r2SCAN meta-GGA predicts that an In dopant on a Sn site paired with an In dopant on a Sn site (InSn–InSn) in rutile tin dioxide in P4_2/mnm has a binding energy of the complex for (In_Sn-In_Sn)′′ formed from In_Sn′ + In_Sn′ (positive if bound) of -0.39 eV.
HSE06 hybrid DFT predicts that a P dopant on a Si site paired with an O dopant on a C site (PSi–OC) in 3C-silicon carbide has a binding energy of the complex for (O_C-P_Si)^••• formed from O_C^•• + P_Si^• (positive if bound) of -1.69 eV, a binding energy of the complex for (O_C-P_Si)^•• formed from O_C^• + P_Si^• (positive if bound) of -0.11 eV and a binding energy of the complex for (O_C-P_Si)^• formed from O_C^× + P_Si^• (positive if bound) of 1.07 eV.
r2SCAN meta-GGA gives a vacancy on the O sublattice paired with a C dopant on an Al site (VO–CAl) in α-alumina in R-3c (remark: C_Al–v_O(-1) can rearrange into a lower defect; C_Al–v_O can rearrange into a lower defect) a binding energy of the complex for (C_Al-V_O)′ formed from C_Al′ + V_O^× (positive if bound) of 2.88 eV.
PBE0 predicts that S on O's site next to a vacancy of O in alpha-quartz SiO2 in P3221 has a binding energy of the complex for (S_O-V_O)^× formed from S_O^× + V_O^× (positive if bound) of 0.43 eV and a binding energy of the complex for (S_O-V_O)′ formed from S_O^× + V_O′ (positive if bound) of 0.63 eV.
HSE06 hybrid DFT predicts that B on Si's site next to interstitial Ni in diamond cubic Si in Fd-3m has a binding energy of the complex for (B_Si-Ni_i)^× formed from B_Si′ + Ni_i^× + h⁺ (positive if bound) of 0.62 eV and a binding energy of the complex for (B_Si-Ni_i)′ formed from B_Si′ + Ni_i^× (positive if bound) of 0.09 eV.
r2SCAN meta-GGA gives a Zr dopant on a Hf site paired with a Ba dopant on a Hf site (ZrHf–BaHf) in monoclinic hafnium oxide (remark: the host may rearrange around Ba_Hf–Zr_Hf(0); the host may rearrange around Ba_Hf(0)) a binding energy of the complex for (Ba_Hf-Zr_Hf)^× formed from Ba_Hf^× + Zr_Hf^× (positive if bound) of 0.03 eV.
HSE06 hybrid DFT gives Ge on Y's site next to Si on Y's site in cubic Y2O3 in Ia-3 (remark: the host may rearrange around Ge_Y–Si_Y(+4)) a binding energy of the complex for (Ge_Y-Si_Y)^•••• formed from Ge_Y^• + Si_Y^•• + h⁺ (positive if bound) of 0.51 eV.
HSE06 hybrid DFT predicts that a vacancy on the N sublattice paired with an O dopant on a N site (VN–ON) in GaN (gallium nitride) has a binding energy of the complex for (O_N-V_N)^•••• formed from O_N^• + V_N^••• (positive if bound) of -1.21 eV, a binding energy of the complex for (O_N-V_N)^•• formed from O_N^• + V_N^• (positive if bound) of -0.39 eV, a binding energy of the complex for (O_N-V_N)^• formed from O_N^• + V_N^× (positive if bound) of 0.23 eV and a binding energy of the complex for (O_N-V_N)^× formed from O_N^• + V_N′ (positive if bound) of 0.88 eV.